Computed values

At the r²SCAN+rVV10 level, Y4CNS2 [P-3m1, No. 164] shows an electronic DOS in a window of about ±0.4 eV centered on the Fermi energy of 0.249 states/eV per atom. According to HSE06, a (100) slab of Ba4As2O [I4mm, No. 107] (10.1 Å thick) has a conduction band minimum below the vacuum level of 1.34 eV. According to r2SCAN, a (010) slab of ScSbTe3 [Pnma, No. 62] (4.2 Å thick) has a conduction band minimum below the vacuum level of 4.38 eV. According to HSE06, CsNiC2N2Br [I4/mmm, No. 139] has a highest spin moment of any atom of 1.565 Bohr magnetons. At the optPBE-vdW level, a neutral Ga vacancy in BaPd3Ga2 [P6/mmm] (36-atom cell, from the pure elements) (remark: doubtful: it includes the strain energy of another functional's geometry) shows a formation energy E_f of 1.36 eV. At the MACE-MPA-0 (machine-learned potential) level, Pb2ZnSnSe2Te2 [P-1, No. 2] shows a bulk modulus B of 38 GPa. According to r2SCAN, a (100) slab of BaMgCu [P4/nmm, No. 129] (6.5 Å thick) has a WF of 2.74 eV. According to r2SCAN, Ti substituting for Cr in beta-Cr2N [P-31m] (1 in 18) has a substitutional energy of -1.93 eV.